Task: estimate the r²SCAN+rVV10 result for the reaction MoCl5 → MoCl4* + Cl* at a full inhibitor layer of (dimethylamino)trimethylsilane (bound by SiMe3(NMe2) → SiC3H9* + C2H6N*; 1.2 per nm²) on (110) face of tungsten with a half monolayer of atomic oxygen adsorbed in threefold hollow positions (2×1 periodicity) (1.70 nm² supercell).
Answer: Bader charge of the reacting W atom at the transition state 0.68 e, Bader charge of the reacting O atom at the transition state -1.23 e, Bader charge of the reacting Mo atom at the transition state 1.66 e and Bader charge of the reacting Cl atom at the transition state -0.62 e